Calculated properties

r²SCAN predicts that double perovskite CaHe₂ZrF₆ has a formation energy per atom of -3.29 eV per atom. HSE06 gives the lithium sodium zinc fluoride Li₂NaZnF₆ in #225 a formation energy per atom of -2.12 eV per atom. HSE06 predicts that the titanium chromium carbide TiCrC₂ in #160 has a formation energy per atom of -0.19 eV per atom. r²SCAN gives BeHg₄STe₄ in #44 a formation energy per atom of -0.22 eV per atom. r²SCAN gives the silver tin antimonide Ag₂SnSb in #225 a formation energy per atom of 0.22 eV per atom. PET-OMAD-S (machine-learned potential) gives LaYSc₂Au₄Ga₄ in #12 a formation energy per atom of -0.81 eV per atom. HSE06 predicts that Sc₂SiSe in #166 has a formation energy per atom of -1.32 eV per atom. PET-OMat-S (machine-learned potential) predicts that intermetallic HfTiRh₆ in #123 has a formation energy per atom of -0.69 eV per atom. r²SCAN predicts that the scandium indium nitride Sc₂In₃N₅ in #44 has a formation energy per atom of -0.79 eV per atom. r2SCAN+SOC predicts that LiCuInAlTe4 in I-4 has a formation energy per atom of -0.59 eV per atom. HSE06 gives intermetallic ScPtGa in #187 a formation energy per atom of -1.13 eV per atom. BEEF-vdW gives In₅GaAs₃P₃ in #156 (remark: doubtful: it includes the strain energy of another functional's geometry) a formation energy per atom of -0.21 eV per atom.